Simulation summary

Task: estimate the r²SCAN+rVV10 result for monoclinic Sn2Sr3N2 (P21/m, monoclinic).
Answer: ε2 at 0.5 eV excluding the intraband (Drude) term 2.9, ε2 at 0.75 eV excluding the intraband (Drude) term 2.8, ε2 at 1 eV excluding the intraband (Drude) term 0.99, ε2 at 1.25 eV excluding the intraband (Drude) term 1.9, ε2 at 1.5 eV excluding the intraband (Drude) term 2.7 and ε2 at 2 eV excluding the intraband (Drude) term 7.7

Q: What does r²SCAN+U give for trigonal TcCoLaO6 (P312, trigonal)?
A: The hole eff. mass (ab plane) is 9.8 mₑ and the hole eff. mass (c direction) is 15 mₑ.

Q: What does HSE give for MgCrN2 (P63/mmc)?
A: The calculated energy band gap is 1.40 eV.

Q: What does r²SCAN+rVV10 give for monoclinic AsP (P21/m, monoclinic)?
A: The ε2 at 0.5 eV excluding the intraband (Drude) term is 0.00, the ε2 at 0.75 eV excluding the intraband (Drude) term is 0.01, the ε2 at 1 eV excluding the intraband (Drude) term is 0.05, the ε2 at 1.25 eV excluding the intraband (Drude) term is 0.13, the ε2 at 1.5 eV excluding the intraband (Drude) term is 0.33 and the ε2 at 2 eV excluding the intraband (Drude) term is 2.7.

Q: What does r²SCAN give for tetragonal AlTiSc2 (P4/mmm, tetragonal)?
A: The real permittivity ε′ at 633 nm is -5.4 and the ε″(633 nm) is 18.

Q: What does r²SCAN give for trigonal VTi3Ge2C2 (P3m1, trigonal)?
A: The shear modulus of elasticity is 116 GPa, the Young's modulus E is 284 GPa, the Poisson's ratio ν is 0.22, the ρ is 5.86 g/cc, the bulk modulus is 172 GPa and the universal anisotropy is 0.13.

Q: What does r²SCAN give for Sc2ZnS (Cmcm)?
A: The formation energy per atom is -1.24 eV/atom.

Task: estimate the r²SCAN result for orthorhombic PdEu2H4 (Pnma, orthorhombic).
Answer: net magnetic moment μ 2.00 μB per atom

Q: What does r²SCAN give for SrIrAl (Pbcm)?
A: The mean Bader charge on strontium atoms is 1.29 e, the mean Bader charge on iridium atoms is -2.90 e and the mean Bader charge on aluminum atoms is 1.61 e.

Task: estimate the r²SCAN result for tetragonal Zn2Cu9Ca (I41/amd, tetragonal).
Answer: real permittivity ε′ at 633 nm -16 and ε″(633 nm) 6.6

Task: estimate the r²SCAN+rVV10 result for orthorhombic ZrAg2K2Se4 (C222, orthorhombic).
Answer: energy above the convex hull 27 meV/atom, cohesive energy 3.87 eV/atom and ρ 4.57 g/cc

Q: What does r²SCAN give for rhombohedral TiFr2Te3O12 (R-3m, rhombohedral)?
A: The conduction-band effective mass is 0.53 mₑ.